First-principles data

Compound  System  Method  Remark  Result
freestanding HfO<sub>2</sub> membrane with (-101) faces and 8 cation layers, derived from the monoclinic P21/c polymorph  4 H<sub>2</sub>O adsorbed on each surface per 35 Å² cell  r2SCAN+rVV10  not checked against measurements  mean Bader charge of the cations in cation layer 1, counted inward from the surface and averaged over the two faces 2.65 e; mean Bader charge of the cations in cation layer 2, counted inward from the surface and averaged over the two faces 2.65 e; mean Bader charge of the cations in cation layer 3, counted inward from the surface and averaged over the two faces 2.65 e; mean Bader charge of the cations in cation layer 4, counted inward from the surface and averaged over the two faces 2.65 e
isolated system of one neutral boron atom and one neutral neon atom  lowest of the calculated electronic states  scalar-relativistic r2SCAN  -  E<sub>HOMO</sub> at R = 0.6 Å -2.61 eV; E<sub>HOMO</sub> at R = 0.7 Å -2.17 eV; E<sub>HOMO</sub> at R = 0.8 Å -2.28 eV; E<sub>HOMO</sub> at R = 0.9 Å -2.54 eV; E<sub>HOMO</sub> at R = 1 Å -2.88 eV; E<sub>HOMO</sub> at R = 1.1 Å -3.20 eV
electron-attachment-induced fragmentation of vapor-phase SiF<sub>3</sub>Cl into SiF<sub>2</sub>Cl⁻ and neutral F  -  CCSD(T)//ωB97X-D3(BJ)  not checked against measurements  reaction threshold energy from thermochemistry at 0 K 4.34 eV
reaction Ni(acac)2* → Ni(acac)* + acac* on Al/Ni-terminated NiAl(110)  acac: acetylacetonate  rev-vdW-DF2  this method missed its lab check; no saddle was found on the path  E<sub>max</sub>(proposed path) − E(adsorbed reactant) 0.27 eV; highest energy on the proposed pathway, relative to the vapour-phase reactant -1.50 eV
extrinsic stacking fault on (1 1 1) with displacement vector 1/6[1 1 -2] on each of two planes in fcc Rh  -  r2SCAN + Landauer transport  this method missed its lab check  areal resistance 0.0678 fΩ m²; ⟨R⟩, average electron reflection probability 13.0 %; specific Landauer conductance (per unit area) 1.924 ×10¹⁵ S/m²
methylated amorphous SiO<sub>2</sub> with 2.8 × 10¹⁴ Si-CH<sub>3</sub>/cm² and 1.4 × 10¹⁴ OH/cm² (SiOCH model)  reaction O-H* + Si2Cl6 → O-SiCl3* + SiHCl3, 1.45 nm² surface unit cell, gas-phase pressure of 10 Pa  transition-state theory on HSE06-D3(BJ)//r2SCAN+rVV10  r2SCAN+rVV10 missed its lab check on sticking probabilities; one patch of a glass that a learned potential made; the slab may have a lower form; with estimated vibrations  log10 of the site-normalized net reaction rate in s⁻¹ at 150 °C, with competing channels neglected -12.6; log10 of the site-normalized net reaction rate in s⁻¹ at 250 °C, with competing channels neglected -10.6; log10 of the site-normalized net reaction rate in s⁻¹ at 350 °C, with competing channels neglected -9.2; log10 of the site-normalized net reaction rate in s⁻¹ at 450 °C, with competing channels neglected -8.1
AlH<sub>2</sub>Br(ads) → AlHBr(ads) + H(ads) on the W(110) surface  -  r2SCAN+rVV10//rev-vdW-DF2  this method puts whole depositions too far uphill  energy change of the surface reaction, each species adsorbed on its own -0.24 eV
wurtzite InN  Ge<sub>In</sub> defect, direction-averaged, q = +1, n<sub>def</sub> = 1e20 cm⁻³, carrier-phonon scattering not included  HSE06 (partly with r2SCAN force constants) + T-matrix and Boltzmann transport  the same calculation in r2SCAN missed its lab check on dopants that give free carriers; the defect's scattering is probably a little low  suppression of the phonon thermal conductivity at 300 K 42 %; thermal resistivity increment ΔW (300 K) 5.5 m K/kW
TiCl<sub>4</sub>(g) + 4/3 Si<sub>3</sub>H<sub>8</sub>(g) → TiSi<sub>2</sub>(s) + 2 SiCl<sub>2</sub>(g) + 16/3 H<sub>2</sub>(g)  -  ωB97M-V with measured sublimation enthalpies and rev-vdW-DF2's formation energy of the solid  this method missed its lab check  298 K reaction enthalpy 0.95 eV
reduced-density amorphous InGaZnO<sub>4</sub> (ρ = 5.24 g cm⁻³)  Zn atom (bonded to 4 O; 3.59 Å from the defect) at an O vacancy holding one H (charge +1; as H on metal; the missing O was bonded to 1 In, 1 Ga and 1 Zn; nearest metals In at 2.1 Å, Zn at 2.4 Å, Ga at 3.3 Å, In at 3.5 Å and Zn at 3.7 Å)  HSE06 on r2SCAN geometries  such values missed their lab check; a learned potential made the glass; includes a lasting rearrangement of the glass  C_Q(⁶⁷Zn) -32.9 MHz
gaseous ZnFI  name: fluoroiodozinc  ωB97M-V//ωB97X-D3(BJ)  -  I 5p contribution to the hole orbital after ionisation without geometry relaxation 98 %; RMS radius of the orbital vacated by vertical ionization 1.5 Å
V_O–N complex near the a-Al<sub>2</sub>O<sub>3</sub>/a-InGaZn<sub>4</sub>O<sub>7</sub> interface  within non-crystalline Al<sub>2</sub>O<sub>3</sub>, 0.1 Å from interface no. 1  DFT-HSE06  one site in one model; a nearby site is lower; a lower state of another sort isn't counted; a lower structure may be missing; includes a wider rearrangement of the stack; not checked against measurements  passivation reaction energy at the midgap Fermi level of amorphous InGaZn<sub>4</sub>O<sub>7</sub>, chemical potential set by N<sub>2</sub> molecules (negative if exothermic) 2.19 eV; DFT reaction energy of NH<sub>3</sub> passivation with 3/2 H<sub>2</sub> by-product, E<sub>F</sub> at mid-gap in amorphous InGaZn<sub>4</sub>O<sub>7</sub> (negative values exothermic) 3.30 eV